First-principles data

The reaction O-GaMe2* + O3 → O-GaMe(CH2-OOOH)* (oxidant's insertion; following O-H* + GaMe3 → O-GaMe2* + CH4; the grafted Ga is bonded to one O and one OH of the surface) on α-cristobalite SiO2(101) with 4.9 single silanols per nm² (1.63 nm² cell) was studied in ωB97M-V//r2SCAN+rVV10 (remark: not checked against measurements; one determinant describes ozone poorly), where its transition-state energy (relative to the separated reactants) equals 0.67 eV and its reverse barrier equals 2.96 eV.

Within optB88-vdW//r2SCAN+rVV10, the reaction N-H* + HfCl4 → N-HfCl3* + HCl at a full inhibitor layer of acetylacetone (enol) (bound by Hacac + NH2* → C5H7O2* + NH3; 3.4 per nm²), less one molecule per cell, on amorphous Si3N4 with 4.3 NH2 and 4.3 NH per nm² (1.16 nm² cell) (remark: not checked against measurements; from a constrained structure, not a true saddle; its edge-sharing tetrahedra may be unusually reactive; one patch of a glass that a learned potential made; the slab has a lower form) is found to have a transition-state energy (relative to the separated reactants) of -0.23 eV, an activation barrier (from the adsorbed state) of 1.33 eV and a shift of the transition-state energy by the inhibitor (inhibited less uninhibited surface, each at its best site) of 0.99 eV.

The reaction [C8H18O3P]H* + HfCp(NMe2)3 → [C8H18O3P]Hf(C5H5)(NMe2)2* + HNMe2 (HfCp(NMe2)3 = (cyclopentadienyl)tris(dimethylamido)hafnium) at a full inhibitor layer of octylphosphonic acid (bound by OctPO3H2 → PC8H18O3* + ½ H2; 5.4 per nm²) on W(110) (clean surface) (1.48 nm² cell) was studied in rev-vdW-DF2//r2SCAN+rVV10 (remark: not checked against measurements; from a constrained structure, not a true saddle), where its transition-state energy (relative to the separated reactants) equals 9.62 eV and its activation barrier (from the adsorbed state) equals 10.14 eV.

The reaction Ru(PhEt)(Et-chd) → Ru(PhEt)* + Et-chd* (Ru(PhEt)(Et-chd) = (1-ethyl-1,4-cyclohexadiene)(ethylbenzene)ruthenium) at a full inhibitor layer of butanethiol (bound by BuSH → C4H9S* + ½ H2; 5.7 per nm²), less one molecule per cell, on bare Ru(0001) (1.57 nm² cell) was studied in r2SCAN+rVV10 (remark: not checked against measurements; from a constrained structure, not a true saddle), where its transition-state energy (relative to the separated reactants) equals 4.30 eV, its activation barrier (from the adsorbed state) equals 5.11 eV and its shift of the transition-state energy by the inhibitor (inhibited less uninhibited surface, each at its best site) equals 6.41 eV.

The reaction O-H* + MoCp2H2 → O-MoH2(C5H5)* + CpH (MoCp2H2 = bis(cyclopentadienyl)dihydridomolybdenum) at a full inhibitor layer of (dimethylamino)trimethylsilane (bound by SiMe3(NMe2) + H* → SiC3H9* + C2H7N; 2.7 per nm²) on a-Al2O3 slab with 7.2 surface OH per nm² (1.11 nm² cell) was studied in optB88-vdW//r2SCAN+rVV10 (remark: not checked against measurements; from a constrained structure, not a true saddle; one patch of a glass that a learned potential made; the slab has a lower form), where its transition-state energy (relative to the separated reactants) equals 3.49 eV, its activation barrier (from the adsorbed state) equals 4.35 eV and its shift of the transition-state energy by the inhibitor (inhibited less uninhibited surface, each at its best site) equals 3.17 eV.